First-principles data

Q: What does r2SCAN give for orthorhombic NiCo5Hf6 (Immm, orthorhombic)?
A: The minimum Hf–Co interatomic distance is 2.73 Å and the minimum Hf–Ni interatomic distance is 2.74 Å.